At the r2SCAN, of the electrons alone, at long wavelengths level, PbBi2Se4 (No. 166) shows a birefringence of 0.660 and a refractive index of 4.006.
According to HSE06+D3, of the electrons alone, at long wavelengths, SbAsO3 (No. 7) has a birefringence of 0.200 and a refractive index of 2.025.
At the r2SCAN, of the electrons alone, at long wavelengths level, NaAlSiO4 (Pc) shows a birefringence of 0.007 and a refractive index of 1.519. When NaAlSiO4 (nepheline, P63) is measured, the size of the birefringence is 0.004 and the refractive index is 1.542 (at 589 nm).
According to r2SCAN, of the electrons alone, at long wavelengths, NaBa3Cl7 (P63) has a birefringence of 0.019 and a refractive index of 1.686.
At the r2SCAN, of the electrons alone, at long wavelengths level, Cs2Bi2ZnS5 (Pnma) shows a birefringence of 0.575 and a refractive index of 2.487.
According to r2SCAN, of the electrons alone, at long wavelengths, HgTe2O5 (No. 4) has a birefringence of 0.139 and a refractive index of 2.257.
At the r2SCAN, of the electrons alone, at long wavelengths level, NaOH (P21/c) shows a birefringence of 0.034 and a refractive index of 1.518. When NaOH (orthorhombic, Cmcm) is measured, the refractive index is 1.472 (at 589 nm, greatest principal value).
At the HSE06, of the electrons alone, at long wavelengths level, LiGaSi2O6 clinopyroxene (No. 15) shows a birefringence of 0.014 and a refractive index of 1.684.
At the r2SCAN, of the electrons alone level, IrI2Cl (P-1) shows a birefringence of 0.471 and a refractive index of 2.514.
According to r2SCAN, of the electrons alone, at long wavelengths, Sb2TeSe2 (No. 164) has a birefringence of 1.654 and a refractive index of 4.743.
At the r2SCAN, of the electrons alone, at long wavelengths level, BaAg2Se2 (No. 141) shows a birefringence of 0.061 and a refractive index of 2.427.
At the r2SCAN, of the electrons alone, at long wavelengths level, PbBiScSe4 (No. 10) shows a birefringence of 0.116 and a refractive index of 3.729.